KCuF2 (space group I41/amd) by HSE → calculated bandgap energy 3.45 eV
hexagonal Al3BP4 (space group P63mc) by HSE → calculated bandgap energy 1.71 eV
monoclinic MgBaLi4Te4 (space group P2/m) by HSEsol → calculated bandgap energy 2.41 eV
monoclinic Ni4Fe8Ce (space group C2/m) by r²SCAN → calculated bandgap energy 0.00 eV
tetragonal Cu2BaO2 (space group I41/amd) by HSE → calculated bandgap energy 2.58 eV
NaAgI2 (space group I-42d) by HSE → calculated bandgap energy 3.50 eV
orthorhombic Cs2SiN2 (space group Ibam) by HSE → calculated bandgap energy 1.55 eV
monoclinic PtIr2Ca2Si (space group C2/m) by r²SCAN → calculated bandgap energy 0.00 eV
monoclinic Sc2Cl3 (space group C2/m), no spin by HSEsol → calculated bandgap energy 1.13 eV
tetragonal BiEu2KO (space group P4/mmm) by r²SCAN → calculated bandgap energy 0.00 eV
orthorhombic GaAgBr4 (space group C2221) by HSE → calculated bandgap energy 3.94 eV
cubic ScLiCs2I6 (space group Fm-3m) by an optimally tuned hybrid with spin-orbit coupling → calculated bandgap energy 4.44 eV